Computed values

Within ωB97M-V/SMD//B3LYP-D4, the cleavage of the Si-C bond of SiF₃-CH₂OH by water in aqueous solution, with SiF₃-CH₂OH as a cluster model of a low-k film as made or after a plasma (3 further explicit waters, in pure water, associative path) (remark: this method missed its lab check; the change with temperature is unreliable) is found to have a largest free energy barrier at 80 °C measured from the reactants or any preceding minimum of 141.2 kJ mol⁻¹, a log10 k (Eyring, per bond, k in s⁻¹, 80 °C, pure water) of -8.0, a largest free energy barrier at 160 °C measured from the reactants or any preceding minimum of 155.2 kJ mol⁻¹ and a log10 k (Eyring, per bond, k in s⁻¹, 160 °C, pure water) of -5.8. Within r²SCAN+rVV10, tetragonal (P42/nmc) HfO2 with Mg on 3.12% of the cation sites and Nb on 6.25% of the cation sites (stress-free, one quasi-random Hf29Nb2MgO64 cell) (remark: not checked against measurements) is found to have a shortest axis of the pseudocubic unit cell of 5.040 Å, an intermediate pseudo-cubic cell parameter of 5.043 Å and a longest pseudocubic axis of 5.185 Å. Within r²SCAN+rVV10, the reaction Sn(TMEDA)* + 4 F* → Sn vacancy + SnF4(TMEDA)(g) (TMEDA = tetramethylethylenediamine) at a top Sn atom (originally bonded to 5 O and 1 F) on SnO₂(110) (rutile, fluorinated, F coverage 9.3 nm⁻²) (1.29 nm² cell) (remark: not checked against measurements; a state may be metastable; its electronic state is in doubt; sensitive to the slab's thickness) is found to have an E_des of the etch product of 3.45 eV. F on O's site next to Ti on Hf's site in HfZrO4 [Pc] (polar orthorhombic phase, Hf and Zr in alternate (001) planes, charge +2, spin 1/2, on the O site with 1 Hf and 2 Zr at a mean 2.11 Å, about C1 symmetry, nucleus: F with 2 Zr at 2.11 to 2.24 Å and 1 Ti at 2.44 Å, part of the defect, 2.75 Å from the atom with the most spin) was studied in r²SCAN on HSE06 geometries (remark: in a test radical the isotropic part was over 25% off the all-electron value), where its isotropic ¹⁹F hyperfine coupling constant equals -9.87 MHz and its axial component b of the fluorine-19 hyperfine interaction (A∥ = a_iso + 2b) equals 1.21 MHz. incoming O atom adsorbed on Ir(211) with 5.5 O per nm² already on the surface (1.82 nm² cell) was studied in rev-vdW-DF2 (remark: this method missed its lab check on clean surfaces; the search may have missed a lower arrangement of the layer), where its formation energy relative to H₂O(g) and H₂(g) equals 0.83 eV. Within DFT-HSE06, Er_Al in Al₈SbAs₇ [F4̄3m, cubic] (an ordered alloy, on the 16e site with 4 As neighbours at a mean 2.48 Å) is found to have a shortest Er–As bond length, q = 0 of 2.73 Å and an Er displacement from the ideal lattice site, charge state 0 of 0.06 Å. the attack of aqueous F⁻, accompanied by NH₄⁺, on SiGe (modeled by the Si(GeH₃)₃-GeH₃ cluster) with rupture of the Si–Ge bond (3 further explicit waters, etchant at 1 mol/L, its parts already together, associative path) was studied in LC-ωPBE-D3(BJ)/SMD//B3LYP-D4 (remark: this method missed its lab check; ωB97M-V's barriers for Ge and SiGe are far above those from measured etch rates), where its largest free energy barrier at 25 °C measured from the reactants or any preceding minimum equals 137.8 kJ mol⁻¹ and its per-bond log10 TST rate (rate in s⁻¹) for 1 M preassociated etchant at T = 25 °C equals -11.4. Auᵢ in gallium nitride (charge +2, spin 1/2, about Cs symmetry, nucleus: Ga with 4 N at 1.90 to 2.01 Å and 1 Ga at 2.73 Å, 5.69 Å from the atom with the most spin) was studied in DFT-HSE06, where its integrated spin magnetization in the atom's Voronoi volume equals 0.000 electrons and its l = 1 component of the spin population in the atom's PAW sphere equals -0.001 electrons. near-interface H interstitial in HfSiO₄/Si(001) (0.1 Å into the Si from interface 2, the lower (001) face of Si against HfSiO4, bonded to 1 O at charge +1, bonded to 1 Si at charge -1) was studied in HISS (remark: one site in one model; its rebonding leaves an atom further out short of a bond; the same calculation in HSE06 missed its lab check), where its +1/-1 CTL with respect to the VBM of Si equals 0.99 eV. Within r²SCAN ΔSCF on HSE06 geometries, an O atom (bonded to 2 Al at 1.74 to 1.76 Å with an angle of 112°; 3.4 Å from the defect's centre; 4.8 Å into the amorphous Al2O3 from the other interface) at an O vacancy (charge 0; 5.1 Å into the amorphous Al2O3 from the interface) in a stack of amorphous HfO₂ on an amorphous Al₂O₃ substrate (remark: atoms' shifts narrowly missed their lab check; one small model of the interface) is found to have an O 1s core-level shift with respect to the mean binding energy in the interior of a-Al₂O₃ without the defect of -0.51 eV. Within DFT-PBEsol, polar orthorhombic (Pca21) HfO2 with La on 12.5% of the cation sites and compensating vacancies on 3.12% of the O sites, with the dopants filling adjacent cation planes in turn, normal to the polar phase's b axis (stress-free, Hf28La4O62 cell, uniform polarization reversal with the polar and spacer layers swapping roles) (remark: not checked against measurements) is found to have an energy barrier for polarization reversal of 56.5 meV per formula unit, a ΔE(reversed − initial), same dopant site occupancy of 29.7 meV per formula unit and a Psp (half the switching charge along c) of 40.3 μC/cm2. Within HSE06 on r²SCAN geometries, an In atom (bonded to 6 O at 2.09 to 2.52 Å) in amorphous mixed oxide of indium, gallium and zinc in the atomic proportions 1:2:1 (defect-free, quenched sample 8) (remark: such values missed their lab check, which had only other elements; a learned potential made the glass) is found to have a ¹¹⁵In quadrupole coupling C_Q (eQV_zz/h) of 214 MHz. An F atom (bonded to Cl, and to Ti of the surface) of intact adsorbed ClF3 on hydroxylated (001) surface of anatase TiO₂ with 4.7 terminal OH groups per nm² (coverage 0.78 per nm²) was studied in PBEsol ΔSCF on r²SCAN+rVV10 geometries (remark: not checked against measurements; the real surface's full reconstruction is left out; partly dissociated, with a bond stretched by over 18%; less sure, as electrons probably drifted into a level that the hole pulls down), where its F 1s CLS relative to gas-phase ClF₃ (F bonded to Cl, averaged over 3 atoms) equals -1.73 eV. Within HSE06 on r²SCAN+rVV10 geometries, layered hexagonal (held flat) GaN with Zn on 8.33% of the cation sites and Si on 8.33% of the cation sites (clamped to the wurtzite phase's (0001) plane at +2% biaxial strain, one quasi-random Ga40Zn4Si4N48 cell) (remark: this method missed its lab check) is found to have a calculated band gap Eg (counting any defect levels) of 2.8 eV. the reaction CHNH2* → NH2* + CH* on Al/Cu-terminated θ-CuAl2(101) was studied in harmonic transition-state theory on optB88-vdW//rev-vdW-DF2 (remark: the same calculation in rev-vdW-DF2 missed its lab check on barriers), where its log10 of the forward rate constant in s⁻¹ at 200 °C equals 3.4, its log10 of the forward rate constant in s⁻¹ at 300 °C equals 5.2, its log10 of the forward rate constant in s⁻¹ at 400 °C equals 6.5 and its log10 of the backward rate constant in site⁻¹ s⁻¹ at 300 °C and unit coverages equals -2.0. Within DFT-HSE06, Bi on the Al site in Al₄Sb₃As [P4̄3m] (chemically ordered alloy) is found to have a luminescence band width at room temperature for capture of an electron by the defect with charge +1 of 0.18 eV. An H atom (neighbours Ga at 1.56 Å (which has 3 O); nearest O at 2.79 and 2.85 Å) at an O vacancy holding one H (charge 0; as H on metal; the missing O was bonded to 3 Ga; nearest metals Ga at 1.9 Å, Ga at 2.1 Å, Ga at 2.3 Å, Ga at 3.1 Å and Ga at 3.1 Å) in amorphous Ga₂O₃ (a-Ga₂O₃) was studied in HSE06 on r²SCAN geometries (remark: not checked against measurements; a learned potential made the glass; this form is never the stable one in HSE06), where its A_iso(¹H) equals 8.4 MHz, its weakest principal hyperfine coupling to the hydrogen-1 nucleus equals 0.4 MHz, its intermediate-magnitude principal value of the ¹H hyperfine tensor equals 1.5 MHz and its ¹H hyperfine coupling tensor principal component (largest in magnitude) equals 23.2 MHz. Within r²SCAN+rVV10, a wurtzite Ga₀.₆₇Sc₀.₃₃N(0001) film sandwiched between Al-terminated NiAl(001) electrodes under short-circuit conditions (8 cation planes thick, ordered alloy with zigzag chains of the rarer cation, CsCl-type NiAl strained to fit the film, abrupt single-domain model, planes counted from the interface that the polarization points away from) (remark: not checked against measurements) is found to have an out-of-plane polar off-centering of cations relative to anions in cation plane 7 of 0.60 Å and an out-of-plane polar off-centering of cations relative to anions in cation plane 8 of 0.65 Å. an O dangling bond (backed by one Al) with added H near the interface of amorphous Al2O3 on monolayer MoS2 (0.3 Å into the amorphous Al2O3 from interface 2) was studied in HISS (remark: one site in one model; shallow levels aren't counted; a lower structure may be missing; a form with H as a separate proton is probably lower), where its stable net charge for a Fermi energy anywhere between the band edges of the MoS₂ monolayer equals 0.00 e. the reaction AlHCl2* → AlCl2* + H* on Al/Cu-terminated η2-CuAl(001) (axes b < c < a) was studied in harmonic transition-state theory on RPBE//rev-vdW-DF2, where its log10 of the forward rate constant in s⁻¹ at 200 °C equals 4.7, its log10 of the forward rate constant in s⁻¹ at 300 °C equals 6.1, its log10 of the forward rate constant in s⁻¹ at 400 °C equals 7.2, its log10 of the backward rate constant in site⁻¹ s⁻¹ at 300 °C and unit coverages equals 8.5 and its log10 of the probability of reaction per surface impingement from the gas at 300 °C equals -0.3. Within LAK on r²SCAN geometries, MgZnO2 (Pmc21) with Sb on 6.25% of the Mg sites (1.3×10²¹ cm⁻³) (ordered alloy, periodic array of neutral dopants, at the undoped r2SCAN lattice, site symmetry m, no spin-orbit coupling) (remark: the same calculation in HSE06 missed its lab check; another form is close in energy, and other methods may prefer it) is found to have a m*_opt along a (rigid-band model of the undoped host at the same electron density) of 0.496 mₑ, an optical effective mass along b of the undoped host in the rigid-band approximation at the same electron concentration of 0.514 mₑ and a c-axis optical effective mass of the undoped host at the same electron density in the rigid-band approximation of 0.505 mₑ. Within r²SCAN-D4//ωB97X-D3(BJ), the gas-phase ion-pair formation e⁻ + TeCl(OtBu) → Te(OtBu)⁺ + Cl⁻ + e⁻ (remark: not checked against measurements) is found to have a thermochemical threshold Eth(0 K) of 6.99 eV. Randomly placed Ag atoms on Co sites in cobalt disilicide [Fm3̄m, cubic] (2.9 per 100 lattice sites, or 9% of the Co sites, atoms at rest, averaged over directions) was studied in LDA + Kubo-Greenwood on PBEsol geometries (remark: the extrapolation to zero broadening is over 20% unsure), where its residual (zero-temperature) resistivity equals 8.4 micro-ohm cm and its residual resistivity per unit defect concentration equals 2.9 μΩ cm per % of sites. Within r²SCAN+rVV10, the band of the Hf-O stretch of O bonded to three Hf and Si (one mode per cell) at the reacting site after the step O-H* + Si(nPr)Cl3 → O-Si(nPr)Cl2* + HCl on hydroxylated (1̄11) face of monoclinic-phase HfO₂ with singly coordinated OH at 2.3 nm⁻² and bridging OH at 2.3 nm⁻² (1.3 nm² cell) (remark: such values missed their lab check in r2SCAN+rVV10; the product may have lower forms; less sure, as it couples to atoms that were held) is found to have a harmonic normal-mode frequency of 450 1/cm and an ω_harm (D in place of H) of 443 1/cm.